{"compound": "bare Ru(0001)", "system": "reaction Ta(NMe2)5 → C10H29N5Ta* + H* (by C-H scission; Ta(NMe2)5 = pentakis(dimethylamido)tantalum) at a full inhibitor layer of acetic acid (bound by AcOH → C2H3O2* + ½ H2; 7.6 per nm²), less one molecule per cell,, 1.57 nm² cell, gas at 10 Pa", "method": "transition-state theory on rev-vdW-DF2//r2SCAN+rVV10", "remark": "not checked against measurements; with estimated vibrations", "Arrhenius activation energy at 250 °C, relative to the adsorbed state [eV]": 1.95, "base-10 logarithm of the unimolecular rate constant from the adsorbed state in s⁻¹ at 250 °C": -9.2, "log10 of the reaction probability per surface collision at 250 °C": -24.9}
{"compound": "zinc–xenon neutral-atom pair in isolation", "system": "different orbitals for different spins, lowest state found", "method": "scalar-relativistic r2SCAN", "N↑ − N↓ at 3.75 Å separation": 0.00}
{"compound": "monoclinic ZrO2", "system": "interstitial F atom, net magnetization 2 μB (q = +1), 1 μB (q = 0), metastable geometry for q = 0", "method": "DFT-HSE06", "remark": "the same atoms are lower as another defect; such values missed their lab check", "effective mode energy in charge state +1, one-dimensional +1/0 configuration coordinate [meV]": 33, "Franck–Condon shift d_FC in charge state 0, from the geometry of charge state +1 [eV]": 1.54, "Huang–Rhys factor S for relaxation in charge state 0 from the geometry of charge state +1": 40, "effective mode energy in charge state 0, one-dimensional +1/0 configuration coordinate [meV]": 35, "photoluminescence linewidth at 0 K for recombination of a conduction-band electron with the defect in charge state +1 [eV]": 0.57}
{"compound": "Ga2O3 (amorphous)", "system": "Ga atom (neighbours O at 1.83, 1.86 and 1.91 Å; nearest metal Ga at 3.06 Å; 1.82 Å from the defect) with the most spin in its sphere at an O vacancy (charge +1; the missing O was bonded to 3 Ga; nearest metals Ga at 1.8 Å, Ga at 2.1 Å, Ga at 3.0 Å, Ga at 3.2 Å and Ga at 3.3 Å)", "method": "LAK on r2SCAN geometries", "remark": "a learned potential made the glass; this form is never the stable one in HSE06", "s-channel spin population in the atom's projector augmented-wave sphere [electrons]": 0.175, "l = 1 projected spin population in the atom's PAW augmentation sphere [electrons]": 0.135, "d-orbital spin population in the atom's PAW sphere [electrons]": -0.004}
{"compound": "amorphous indium-zinc oxide (2:1 In:Zn)", "system": "Zn atom (bonded to 5 O at 1.98 to 2.17 Å), no defects, quench #1", "method": "HSE06 on r2SCAN geometries", "remark": "such values missed their lab check; a learned potential made the glass", "⁶⁷Zn C_Q [MHz]": 26.0}
{"compound": "solid Al(CH2tBu)2(acac) (CH2tBu has SMILES CC(C)(C)[CH2-])", "system": "molecular crystal, space group P-1, Z = 2 in the primitive cell, hypothetical structure based on the In analogue", "method": "r2SCAN-D4//rev-vdW-DF2", "remark": "the same calculation in rev-vdW-DF2 missed its lab check on differences between like compounds", "ΔE_sub (static, no vibrations) [kJ/mol]": 99.1, "enthalpy of sublimation at 298 K, estimated as the static sublimation energy minus 2RT [kJ/mol]": 94.1, "dispersion component (D4) of the static energy of sublimation [kJ/mol]": 66.4}
{"compound": "amorphous gallium-zinc oxide (2:1 Ga:Zn)", "system": "Zn atom (bonded to 4 O; 3.88 Å from the defect) at interstitial H (charge +1; as a hydroxyl; nearest metals Ga at 2.4 Å, Ga at 2.5 Å, Zn at 2.8 Å, Zn at 2.9 Å and Zn at 3.3 Å)", "method": "LAK on r2SCAN geometries", "remark": "such values missed their lab check; a learned potential made the glass; includes a lasting rearrangement of the glass; the sign means little, as η is near 1", "⁶⁷Zn C_Q [MHz]": -28.4}
{"compound": "ZnInGaO4", "space_group": "R3m", "system": "Rh on Zn's site, in the growth that favours it most, with chemical potentials relative to the elements of 0 eV for Rh and -1.7 eV for Zn", "method": "r2SCAN with HSE06 band edges", "remark": "an unsure finite-size correction; not checked against measurements", "E_form at the VBM (q = +3) [eV]": -2.90}
{"compound": "MoCl4(g) + 2 HCHO(g) → Mo(s) + 2 CO(g) + 4 HCl(g)", "method": "CCSD(T) with measured sublimation enthalpies", "ΔH(298 K) of reaction [eV]": -0.67}
{"compound": "NO adsorbate on β-phase Si3N4(0001) with 6.0 F and 6.0 NH per nm²", "system": "adsorbed as the whole molecule, 0.67 per square nanometre", "method": "RPBE-D3//r2SCAN+rVV10", "remark": "not checked against measurements", "ΔE_ads (negative means binding) [eV]": -0.17}
{"compound": "gallium-doped Hf0.5Zr0.5O2 in the polar Pca2_1 phase, Ga on 6.25% of cation sites with compensating V_O on 1.56% of O sites", "system": "(001) film, 0% biaxial strain, Hf15Zr15Ga2O63 SQS cell, single domain, axis 1 = long axis, axis 3 ∥ P (fluorite reference)", "method": "DFT-r2SCAN", "remark": "not checked against measurements", "elastic stiffness C44 [GPa]": 75, "elastic stiffness C55 [GPa]": 63, "elastic stiffness C66 [GPa]": 102}
{"compound": "wurtzite-structure Al0.75Sc0.25N with 16.7% of its cation sites occupied by La", "system": "(0001)-oriented film at 0% biaxial strain, single Al28Sc12La8N48 special quasirandom structure", "method": "HSE06 on r2SCAN+rVV10 geometries", "remark": "this method missed its lab check", "computed bandgap energy (counting any defect levels) [eV]": 3.28}
{"compound": "gaseous IrCp(CNMe)", "system": "name: (cyclopentadienyl)(methyl isocyanide)iridium", "method": "PBE0-D3(BJ)//ωB97X-D3(BJ)", "remark": "not checked against measurements; a ground state's spin is unsure", "IP_vert [eV]": 6.19, "adiabatic ionization energy [eV]": 6.02, "vertical electron affinity (VEA) [eV]": 0.55, "EA (adiabatic) [eV]": 1.34}
{"compound": "CoCp(CO)2 adsorbed on fluorinated α-Al2O3(0001), with 15.3 bridging F per nm²", "system": "coverage 0.73 per nm², intact", "method": "rev-vdW-DF2//r2SCAN+rVV10", "remark": "not checked against measurements", "ΔE_ads (negative means binding) [eV]": -0.39}
{"compound": "tin–hafnium neutral-atom pair in isolation", "system": "lowest electronic state found, interaction energy divided by the bare nuclear Coulomb repulsion", "method": "scalar-relativistic r2SCAN", "remark": "not checked against measurements", "screening function at r = 0.4 Å": 0.0617, "screening function at r = 0.45 Å": 0.0477, "screening function at r = 0.5 Å": 0.0375, "screening function at r = 0.6 Å": 0.0244, "screening function at r = 0.7 Å": 0.0163, "screening function at r = 0.8 Å": 0.0109}
{"compound": "a-TiO2 slab with 4.1 surface OH per nm²", "system": "reaction MoCp2H2 → MoH(C5H5)2* + H* (MoCp2H2 = bis(cyclopentadienyl)dihydridomolybdenum), surface cell area 1.46 nm², p = 10 Pa", "method": "transition-state theory on optB88-vdW//r2SCAN+rVV10", "remark": "r2SCAN+rVV10 missed its lab check on sticking probabilities; one patch of a glass that a learned potential made; with estimated vibrations", "base-10 logarithm of the unimolecular rate constant from the adsorbed state in s⁻¹ at 250 °C": -3.5}
{"compound": "a-SiO2 slab with 4.1 surface OH per nm²", "system": "Mo(CO)6 adsorbed on a full inhibitor layer of methanesulfonic acid (bound by MeSO3H + OH* → CH3SO3* + H2O; 3.4 per nm²), less one molecule per cell,, 1.45 nm² periodic slab model", "method": "r2SCAN+rVV10", "remark": "one patch of a glass that a learned potential made; the slab has a lower form", "d_min(O_molecule–Si_surface) [angstrom]": 3.35, "precursor Mo height relative to the top of the undisturbed layer (highest heavy atom) [angstrom]": 0.3, "net charge of the adsorbed molecule by Bader charge analysis [e]": -0.01}
{"compound": "monoclinic Al7ScN8", "space_group": "Cm, monoclinic", "system": "Cr on the Al site, alloy with ordered site occupancy, 2a crystallographic site with 4 adjacent nitrogen atoms, 1.91 Å away on average", "method": "DD-RSH-CAM", "remark": "less sure for a partly filled d or f shell; this method missed its lab check", "(0/1+) donor level above the valence band [eV]": 2.35, "(0/1+) donor level below the conduction band [eV]": 3.66, "(1−/0) acceptor level above the valence band [eV]": 3.76, "(1−/0) acceptor level below the conduction band [eV]": 2.26, "(2−/1−) double acceptor level above the valence band [eV]": 5.53, "(2−/1−) double acceptor level below the conduction band [eV]": 0.49}
{"compound": "Al(hfac)(CH3)2 adsorbed on Rh(211)", "system": "hfac: hexafluoroacetylacetonate", "method": "optB88-vdW//rev-vdW-DF2", "remark": "the same calculation in rev-vdW-DF2 missed its lab check; some starts fell apart, so it may be short-lived", "binding energy to the surface (negative if bound) [eV]": -2.59, "formation energy relative to Al(s), CH4(g), H2O(g), HF(g) and H2(g) [eV]": 6.08}
{"compound": "samarium-doped ZrO2 in the polar Pca2_1 phase, Sm on 6.25% of cation sites with compensating V_O on 1.56% of O sites", "system": "cell and ions relaxed to zero stress, single Zr30Sm2O63 SQS cell, single-domain state, 1 along the long axis, 3 along P measured from the fluorite phase", "method": "DFT-r2SCAN", "remark": "not checked against measurements", "elastic stiffness C11 [GPa]": 330, "elastic stiffness C22 [GPa]": 364, "elastic stiffness C33 [GPa]": 363, "elastic stiffness C23 [GPa]": 121, "elastic stiffness C13 [GPa]": 102, "elastic stiffness C12 [GPa]": 130}
{"compound": "product complex for MoCl5 + SiH(OSiH3)3 → MoHCl4 + SiCl(OSiH3)3 in the gas phase", "system": "doublet; second reactant: a molecular model of a hydride; surface modeled: silica", "method": "ωB97M-V//ωB97X-D3(BJ)", "remark": "not checked against measurements", "H_rel (298 K, separated reactants as zero) [kJ/mol]": -93.6}
{"compound": "formation of the ion–neutral complex GeH2⁺ from Ge(O)H2 by electron impact in the gas phase (other products: O + 2e⁻)", "method": "r2SCAN-D4//ωB97X-D3(BJ)", "remark": "not checked against measurements", "thermodynamic energy threshold E_thr at 0 K [eV]": 13.60}
{"compound": "reaction of HF2⁻(aq) with the low-k SiOCH model cluster Si(CH3)(OH)2-OSiH3 that cleaves the Si–O bond", "system": "3 extra explicit H2O, [etchant] = 1 M, associative pathway", "method": "DLPNO-CCSD(T)/CBS//B3LYP-D4 plus ωB97M-V/SMD solvation", "remark": "this method missed its lab check; the change with temperature is unreliable", "log10 of the Eyring rate constant per bond (s⁻¹) at 80 °C and 1 M etchant": 1.3}
{"compound": "an adlayer of NO on Ni-terminated δ-Ni2Si(100) (axes b < a < c)", "system": "1.05 nm² cell", "method": "rev-vdW-DF2", "work function at a coverage of 5.7 per nm² [eV]": 4.98, "q_Bader per adsorbate (average, 5.7 nm⁻²) [e]": -0.34, "work function at a coverage of 7.6 per nm² [eV]": 5.26, "q_Bader per adsorbate (average, 7.6 nm⁻²) [e]": -0.40, "work function at a coverage of 9.6 per nm² [eV]": 5.61, "q_Bader per adsorbate (average, 9.6 nm⁻²) [e]": -0.48}